First-principles data

hexagonal gallium(III) nitride, iron–nitrogen defect pair (Fe_Ga–N_i), total spin moment of 3 μB in the +1 charge state and 4 μB in the 0 charge state, with a metastable structure in the +1 charge state
functional: DD-r2SCAN + one-dimensional multiphonon theory with HSE06 coupling
remark: may be a broken-symmetry spin state; such values missed their lab check badly, and real capture can be far faster
direct multiphonon capture cross-section at 300 K (hole capture at charge 0): 7.6e-21 cm²